First-principles data

splitting of CHOH* into CH* and OH* on the Al3Ta(110) surface with aluminum as the outermost layer / harmonic transition-state theory on r²SCAN+rVV10//rev-vdW-DF2 (remark: the same calculation in rev-vdW-DF2 missed its lab check on barriers) / log10 of the forward rate constant in s⁻¹ (200 °C): 12.6 / log10 of the forward rate constant in s⁻¹ (300 °C): 12.7 / log10 of the forward rate constant in s⁻¹ (400 °C): 12.8 / log10 of the backward rate constant in s⁻¹ (300 °C, per site at unit coverages): -4.0
cation–anion codoped Pca2₁ Hf0.5Zr0.5O2 (V on 6.25% of cation sites, N on 3.12% of anion sites), stress-free, one quasi-random Hf15Zr15V2O62N2 cell, single domain, axis 1 the long one and 3 along the polarization as counted from fluorite / DFT-r2SCAN (remark: not checked against measurements) / piezoelectric constant e31: -2.82 C/m² / piezoelectric constant e32: -1.93 C/m² / piezoelectric constant e15: -0.54 C/m² / piezoelectric constant e24: 0.63 C/m²
gas-phase dissociation InH3(NCMe) → InH3 + MeCN, NCMe: acetonitrile / PBE0-D3(BJ)//ωB97X-D3(BJ) (remark: not checked against measurements) / bond dissociation energy at 0 K: 0.53 eV
C at the coincidence interface of Cu(111) with Ti-terminated TiN(111), one solute atom per 0.66 nm², matched at 4:3 surface cells, rotated by 30°, TiN strained by -2.4% and -2.4% / DFT-r2SCAN (remark: this method missed its lab check; an idealized interface, with no sites tried inside the TiN; the conductor would break within itself first) / Rice-Wang change in the work of separation per solute atom (negative if embrittling) (solute on the TiN fracture surface): -0.17 eV / change in the work of separation per area (solute on the TiN fracture surface): -0.04 J/m²
Ga-doped layered hexagonal Al0.75Sc0.25N (8.33% of cation sites, layers held flat), clamped to the wurtzite phase's (0001) plane at +1% biaxial strain, one quasi-random Al32Sc12Ga4N48 cell / r²SCAN+rVV10 / effective coordination number of N: 3.7 / mean bond length of N: 1.910 Å
CH2C(O)CHC on the (110) surface of molybdenum / rev-vdW-DF2 / shortest bond from adsorbate C to surface Mo: 2.09 Å / shortest bond from adsorbate O to surface Mo: 2.12 Å / longest C-C bond length within the adsorbate: 1.46 Å / longest C-H bond length within the adsorbate: 1.11 Å / C-O bond length within the adsorbate: 1.37 Å
gas-phase reaction GaI3 + H2S → GaI2(SH) + HI / ωB97M-V//PBE0-D3(BJ) in PySCF (remark: not checked against measurements; the barrier from the reactants' complex may be much higher) / activation enthalpy at 298 K (one step, from separated reactants): 36.8 kJ/mol
beta-Si3N4 (P63/m), Bi on Si's site, net spin 1 μB at charge 0 and 0 μB at charge -1, in a metastable form at charge 0 / DFT-r2SCAN (remark: it has rearranged away from the named sites; one charge is never the lowest (negative U); from an extrapolated curve; such barriers missed their lab check, and real ones can be far lower) / classical capture barrier from the configuration-coordinate curves (hole capture at charge -1): 0.08 eV
amorphous In-Ga-O with In:Ga = 1:1, In atom (bonded to 7 O; 2.69 Å from the defect) at interstitial H (charge +1; as a hydroxyl; nearest metals In at 2.6 Å, In at 2.7 Å, In at 2.7 Å, In at 3.0 Å and Ga at 3.0 Å) / DFT-r2SCAN (remark: not checked against measurements; a learned potential made the glass; includes a lasting rearrangement of the glass; without the cell's charged background, about 0.2 eV higher per unit of positive charge; with the core hole its sign may differ) / initial-state In 1s binding-energy shift (relative to its element's mean in the defect-free film): 0.45 eV / initial-state In 1s binding-energy shift (relative to the same atom without the defect): 0.23 eV
germanium (Ge), substitutional P impurity (P_Ge), at the measured lattice, charge +1, Td symmetry, local vibrational mode: the only one, 3-fold degenerate / RPBE / harmonic wavenumber (64-site cell, one k-point): 337 cm-1
α-cristobalite SiO2(101) (4.9 single silanols per nm²) with adsorbed PH3, coverage 0.61 per nm², intact / r²SCAN+rVV10 / deformation energy of the surface: 0.05 eV / deformation energy of the adsorbate: 0.01 eV / interaction energy of the deformed adsorbate and surface: -0.39 eV / nonlocal dispersion term of the adsorption energy: -0.12 eV / zero-point energy change on adsorption: 0.04 eV / highest harmonic wavenumber of the adsorbate: 2436 cm-1
methyl-terminated OSG (SiCOH) with Me/Si ≈ 0.33 (Si30C10O55H30 cell), reaction Si-CH3 + HCl → Si-Cl + CH4 of one molecule with one Si-CH3 bond, at one 1.83 Å bond picked as typical, with the attacked Si bonded to 3 O and 1 C, and the leaving C to 3 H and 1 Si at angles of 109°, 111° and 112° to the bond, at the transition state / r²SCAN+rVV10 (remark: the glass is a bond-switching model) / imaginary wavenumber with the rest of the glass held still: 237 cm-1 / distance from the attacked Si to the leaving C: 2.20 Å / distance from the attacked Si to the molecule's Cl: 2.65 Å / distance from the molecule's Cl to the transferred H: 1.89 Å / distance from the leaving C to the transferred H: 1.20 Å